InCuSb [F-43m, no. 216] / PET-OMat-S (machine-learned potential) / shear modulus (Hill average) 7.05 GPa / Young's modulus (Hill average) 20.36 GPa / elastic constant C11 86.87 GPa / elastic constant C12 48.48 GPa / elastic constant C44 3.05 GPa / Poisson's ratio (Hill average) 0.445